Compound	System	Functional	Remark	Vacuum level of the positively polarized surface relative to the negatively polarized surface [eV]
a free-standing (101) film of 8 cation layers cut from polar orthorhombic (Pca21) Hf0.5Zr0.5O2	polar axis c, Hf and Zr in alternate planes, with 3 H2O taken up on each face per 37 Å² cell	PBEsol on r²SCAN+rVV10 geometries	not checked against measurements; it may have no barrier to the lower form; sensitive to the arrangement of H; only metastable	-2.63
unsupported (001) nanosheet comprising 6 cationic layers of orthorhombic Pca21-ZrO2	polar axis [001], adsorbates: F⁻ (positive face) and H⁺ (negative face), 1 each per 27 Å²	PBEsol on r²SCAN+rVV10 geometries	not checked against measurements; sensitive to the arrangement of H	-0.19
unsupported (111) nanosheet comprising 5 cationic layers of orthorhombic Pca21-HfO2	polar c axis, coverage of 4 HF per 45 Å² on each face	LDA on r²SCAN+rVV10 geometries	not checked against measurements; some molecules are loosely bound and turn easily; sensitive to the arrangement of H	-2.43